DFT results

tBuCOOH adsorbed on TiN(111), with a full layer of O in the places of the next N, and H on one O in three, undissociated, 1.08 molecules/nm² by r2SCAN+rVV10 (remark: an idealized termination) => shortest H···acceptor distance in an O-H···O hydrogen bond from the adsorbate 1.64 Å, largest O-H bond length change upon adsorption 0.036 Å, largest C-O bond length change upon adsorption -0.030 Å, largest C-C bond length change upon adsorption 0.013 Å
HF adsorbed on hydroxylated monoclinic ZrO2(-111), with 2.3 terminal OH, 2.3 bridging OH and 2.3 H2O per nm², undissociated, 0.75 molecules/nm² by r2SCAN+rVV10 (remark: at best metastable, as a reacted form is lower in r2SCAN+rVV10) => closest H···O hydrogen-bonding contact, adsorbate F-H as donor 1.43 Å, largest F-H bond length change upon adsorption 0.078 Å
BuNH2 adsorbed on amorphous SiO2 with 2.1 OSiMe3 and 2.1 OH per nm², undissociated, 0.69 molecules/nm² by r2SCAN+rVV10 (remark: distant slab atoms move, so it may depend on the cell's size; one small patch, and a learned potential made the glass; the surface is metastable, as it has a lower form) => shortest O-H···N hydrogen bond length, from surface H to acceptor N 1.58 Å, largest C-N bond length change upon adsorption 0.011 Å
HF on the fluorinated rutile GeO2(110) surface carrying 5.6 terminal and 5.6 bridging F atoms per nm², undissociated, 0.93 molecules/nm² by r2SCAN+rVV10 => shortest H···acceptor distance in an F-H···F hydrogen bond from the adsorbate 1.87 Å, largest F-H bond length change upon adsorption 0.009 Å
HI on OH/H-terminated Si(100)-(2×1), one of each per dimer, with the OH groups all on one side of the dimer row, undissociated, 0.85 molecules/nm² by r2SCAN+rVV10 (remark: at best metastable, as a reacted form is lower in r2SCAN+rVV10) => shortest O-H···I hydrogen bond length, from surface H to acceptor I 2.61 Å, largest I-H bond length change upon adsorption 0.011 Å
O3 adsorbed on hydroxylated rutile SnO2(110), with 4.7 terminal OH and 4.7 bridging OH per nm², coverage 0.78 per nm², intact by r2SCAN+rVV10 => shortest O-H···O hydrogen bond length, from surface H to acceptor O 2.25 Å, largest O-O bond length change upon adsorption 0.003 Å
W(CO)6 adsorbed on hydroxylated α-Al2O3(0001) with 15.3 × 10¹⁴ bridging OH per cm², undissociated, 0.73 molecules/nm² by r2SCAN+rVV10 => shortest O-H···O hydrogen bond length, from surface H to acceptor O 2.17 Å
Ta(NMe2)5 adsorbed on hydroxylated monoclinic HfO2(-111), with 2.3 terminal OH, 2.3 bridging OH and 2.3 H2O per nm², undissociated, 0.76 molecules/nm² by r2SCAN+rVV10 => shortest O-H···N hydrogen bond length, from surface H to acceptor N 1.73 Å, largest Ta-N bond length change upon adsorption 0.094 Å, largest C-N bond length change upon adsorption 0.012 Å, largest C-H bond length change upon adsorption -0.012 Å
HBr adsorbed on Ge(100)-(2×1), with one OH and one H on each dimer, and every OH on the same side of the row, coverage 0.78 per nm², intact by r2SCAN+rVV10 (remark: at best metastable, as a reacted form is lower in r2SCAN+rVV10) => shortest O-H···Br hydrogen bond length, from surface H to acceptor Br 2.56 Å, largest Br-H bond length change upon adsorption 0.012 Å
SiH3(NMe2) adsorbed on hydroxylated wurtzite ZnO(10-10), with 3.0 terminal OH, 3.0 bridging OH and 3.0 H2O per nm², undissociated, 0.75 molecules/nm² by r2SCAN+rVV10 (remark: at best metastable, as a reacted form is lower in r2SCAN+rVV10) => shortest O-H···N hydrogen bond length, from surface H to acceptor N 2.01 Å, largest Si-N bond length change upon adsorption 0.019 Å, largest C-N bond length change upon adsorption 0.011 Å
HF adsorbed on freestanding monolayer h-BN, undissociated, 0.74 molecules/nm² by r2SCAN+rVV10 => closest H···N hydrogen-bonding contact, adsorbate F-H as donor 1.92 Å, largest F-H bond length change upon adsorption 0.015 Å
HCl adsorbed on fluorinated MgO(111), with 13.1 bridging F per nm², coverage 1.09 per nm², intact by r2SCAN+rVV10 => closest H···F hydrogen-bonding contact, adsorbate Cl-H as donor 2.08 Å, largest Cl-H bond length change upon adsorption 0.005 Å